First-principles data

compound & symmetry & system & theory & remark & result \\
\hline
Ga$_{7}$NP$_{6}$ & I$\bar{4}$m2 & - & GW (G0W0 from PBEsol) & - & calculated electronic band gap 1.51 eV \\
Ag$_{2}$CuPS$_{4}$ & I$\bar{4}$ & - & DFT (PBEsol) & - & bulk modulus B$_{0}$ 76 GPa \\
Ba$_{4}$Zn$_{2}$SbAsBi$_{2}$ & Cm & - & PBE0 & - & calculated electronic band gap 1.13 eV \\
Be$_{2}$Cd$_{2}$SeTe$_{3}$ & Fmm2 & - & DFT (PBEsol) & without LO-TO splitting & highest phonon wavenumber at q = 0 (without LO–TO splitting) 461 cm⁻¹ \\
Ti$_{3}$Rh intermetallic & Pm$\bar{3}$m & - & HSE12 & - & density of states N(E) averaged over approximately E$_{F}$ ± 0.2 eV 0.694 states/eV per atom; ⟨v$_{F}$⟩ 4.084 10⁵ m/s \\
Nb$_{2}$Pd intermetallic & Fmmm & - & HSE12s & - & density of states N(E) averaged over approximately E$_{F}$ ± 0.2 eV 0.567 states/eV per atom; ⟨v$_{F}$⟩ 6.072 10⁵ m/s \\
TaNO & I4$_{1}$md & under biaxial strain of +1.5% in the (001) plane & r2SCAN meta-GGA & doubtful: two programs disagree under PBEsol & n$_{e}$ − n$_{o}$ -0.073 \\
Sn$_{2}$CuIn intermetallic & P4/mmm & using the Ag$_{2}$CuIn cell parameters & DFT (PBEsol) & doubtful & ⟨v$_{F}$⟩ 11.16 10⁵ m/s \\
YOBr & R$\bar{3}$m & using the YOCl cell parameters & DSH & - & calculated electronic band gap 6.06 eV \\
HgPtCl6 & C2/m & -3% uniaxial strain along [001] & r2SCAN+D3(BJ) & - & minimum optical phonon frequency ω$_{min}$ at the Γ point (imaginary modes negative) 46.91 cm⁻¹ \\
Cs2SiS3 & C2/m & -2.25% uniaxial strain along [010] & DFT (PBEsol) & - & energy difference ΔE with respect to the unstrained lattice 1.805 meV per atom; longitudinal stress in uniaxial tension (+) or compression (−) -0.823 GPa \\
InAl$_{2}$P$_{2}$Sb & I$\bar{4}$m2 & under 4 GPa & r2SCANh & - & calculated minimum direct band gap 1.863 eV \\